crystal	symmetry	system	theory	remark	result
m-phase ZrO2(010) film between TiN(001) contacts with 5.5 added oxygen atoms per square nanometer	-	Zr atom (bonded to 6 O at 2.05 to 2.15 Å; 3.5 Å from the defect's centre; 3.4 Å into the monoclinic ZrO2(010) from the electrode's outer plane) at La on Zr's site (2.8 Å into the monoclinic ZrO2(010) from the electrode's outer plane) in a stack	r2SCAN ΔSCF	atoms' shifts narrowly missed their lab check; one small model of the interface; includes a wider rearrangement of the stack; a final state screened by an electron from the metal, up to 1 eV under the poorly screened one; the oxide's binding energies are probably too high	Zr 3d BE shift vs. ZrF4(g) (solid from EF, gas from E_vac) -9.13 eV
gas-phase DEA channel GeCl3(NCO) + e⁻ → GeCl3 + NCO⁻	-	-	ωB97M-V//ωB97X-D3(BJ)	not checked against measurements	0 K thermochemical threshold energy 0.37 eV
adsorbed NH3 on Mo(110) with preadsorbed F at 10.7 atoms/nm²	-	1.12 nm² cell	rev-vdW-DF2	this method missed its lab check on clean surfaces; the layer has a lower arrangement that the search missed	adsorption energy (negative values indicate binding) -1.27 eV; adsorption energy difference from the bare surface (positive if weaker) -0.16 eV
silicon carbide	P6_3mc	substitutional S on the Si site at the (5,3) triple Shockley stacking fault on the (0001) plane, 4H polytype, Zhdanov numbers counted towards the Si face, charge 0	r2SCAN (VASP)	-	ΔV_rel at a site remote from the fault plane 3.9 Å^3
bare Si(100), with buckled dimers (p(2×2))	-	C atom (in C4H10N; bonded to 3 H and C; one of 2 alike) of reacted SiH3(NEt2) (split into SiH3 (on Si) and C4H10N (on Si)), coverage 0.85 per nm²	r2SCAN on r2SCAN+rVV10 geometries	other products may be lower	ground-state Bader charge of C 0.06 e; final-state partial charge on C from Bader analysis, including the charge of the core hole -1.10 e; extra electrons in the adsorbate's Bader volumes with the core hole relative to the ground state (overestimate of charge transfer) 0.16; CLS_max − CLS_min for C 1s over like atoms (initial state) 0.07 eV
perovskite SrTiO3 with 4 Ca for Sr in 8 formula units	-	one quasi-random cell, (110) film at -2% biaxial strain, space group Pm	DD-PBE0 on r2SCAN+rVV10 geometries	not checked against measurements; for one orientation of the dopants	theoretical E_gap 3.69 eV
a-HfO2 (6.7 OH/nm²)	-	reaction O-H* + Hf(NMe2)4 → O-Hf(NMe2)3* + HNMe2 (Hf(NMe2)4 = tetrakis(dimethylamido)hafnium) at a full inhibitor layer of (diethylamino)trimethylsilane (bound by SiMe3(NEt2) + H* → SiC3H9* + C4H11N; 2.5 per nm²), 1.19 nm² cell, gas at 10 Pa	transition-state theory on rev-vdW-DF2//r2SCAN+rVV10	not checked against measurements; a surface atom is drawn up, over an unknown barrier; one patch of a glass that a learned potential made; the top may be a constrained point on the way into the layer; with estimated vibrations	log10 of the net rate per site in s⁻¹ at 150 °C, for this reaction in the absence of competing ones -16.0; log10 of the net rate per site in s⁻¹ at 250 °C, for this reaction in the absence of competing ones -14.0; log10 of the net rate per site in s⁻¹ at 350 °C, for this reaction in the absence of competing ones -12.6
wurtzite Al0.83Sc0.17N with O on 6.25% of the anion sites and compensating vacancies on 2.08% of the cation sites	-	stress-free, one quasi-random Al39Sc8N45O3 cell	HSE06	the same calculation in r2SCAN+rVV10 missed its lab check	ε∞ perpendicular to c 4.32; high-frequency dielectric constant parallel to the c axis 4.55